Computed values

- LiAl2NbO6 (space group #146): MACE-MPA-0 (machine-learned potential) volume 9.9 Å3/atom